DFT results

Q: What does HSE06-D3(BJ)//r²SCAN+rVV10 give for the reaction N-SiHCl2* + NH2 → N-SiCl2* + NH3 (hydrogen abstraction by a radical; following N-H* + SiHCl3 → N-SiHCl2* + HCl; the grafted Si is bonded to one NH of the surface) on β-phase Si3N4(0001) at coverages of 6.0 NH2 nm⁻² and 6.0 NH nm⁻² (1.50 nm² supercell)?
A: The lowest unoccupied eigenvalue of the final-state slab (E_vac = 0, any gas-phase product removed) is -2.96 eV.

Task: estimate the r²SCAN+rVV10 result for the etch step (*Ge)3GeH + MeOH(g) → (*Ge)3Ge(OCH3) + H2(g) (MeOH replacing H) on Ge(111), with one H on each top Ge atom (1.25 nm² cell) (remark: its k-points omit Γ, so the gap may be too wide).
Answer: lowest unoccupied orbital energy ε_LUMO of the slab relative to E_vac (post-step, any volatile product removed) -3.18 eV

Task: estimate the HSE06-D3(BJ)//r²SCAN+rVV10 result for the reaction O-H* + B(OiPr)3 → O-B(OiPr)2* + iPrOH (first ligand exchange) on α-cristobalite SiO2(101) surface with 4.9 single silanol groups/nm² (1.63 nm² supercell).
Answer: lowest unoccupied eigenvalue of the final-state slab (E_vac = 0, any gas-phase product removed) -1.05 eV